Within r2SCAN+U, Na7Fe2O2F9 (C2/m) is found to have a maximum magnetic moment on an individual atom of 3.94 Bohr magnetons, a saturation magnetisation μ_0M_s of 0.00 T and an E(lowest non-FM order) − E(FM) of -28 meV per magnetic atom. BaFe2N3 (Cmc21) was studied in r2SCAN meta-GGA, where its ΔEf equals -0.40 eV per atom. Within r2SCAN meta-GGA, SrCaGa4H4 (P-3m1) is found to have an incompressibility of 52 GPa. Within r2SCAN+U, CoAsO4 (I41md) is found to have an incompressibility of 246 GPa. Within r2SCAN meta-GGA, Gd2Au2Sn (P42/mnm) is found to have an atomic volume of 24.0 Å3/atom. Pb2SiO4 (C2) was studied in r2SCAN+rVV10, where its calculated minimum direct energy gap equals 3.11 eV. Within DFT (PBE), Gd2Hf3O9 (P1) is found to have a magnetization M of 0.00 μB/atom. Bi2Sc2Hf3S12 (R3) was studied in r2SCAN+rVV10, where its calculated minimum direct energy gap equals 1.68 eV. Within r2SCAN+U, with Eu²⁺ and U = 5 eV, CaEu2H6 (I4/mmm) is found to have a lowest-lying empty 4f level position calculated with r2SCAN + Hubbard U of 9.0 eV and an uppermost filled 4f level position calculated with r2SCAN + Hubbard U of -1.0 eV. BaAu2SnTe4 (I222) was studied in HSE06 hybrid DFT, where its calculated minimum direct energy gap equals 0.37 eV. Sc2Mn3Rh (P63/mmc) was studied in r2SCAN meta-GGA, where its stabilization energy of the lowest collinear or noncollinear state relative to the ferromagnet equals 164 meV per magnetic atom. SrAl2Se2S2 (C2) was studied in HSE06 hybrid DFT, where its ΔEf equals -1.51 eV per atom.